Calculated properties

DFT-PBEsol predicts that AlCoFe2 (space group Immm) has a mean spin polarisation of a current that phonons alone scatter of 57 %, a largest spin polarisation along any direction of a current that phonons alone scatter of 83 %, a size of the mean spin polarisation of a current that phonons alone scatter of 57 % and a phonon-limited resistivity at 300 K along the best direction of 9.82 μΩ cm.